Computed values

Compound	Method	Length of the Co–N bond in the adsorbed state [angstrom]
Co(CH3N(CH2)CH2CH2N(CH3)CH3)/CoSi2(110) (Co/Si-terminated)	rev-vdW-DF2	2.28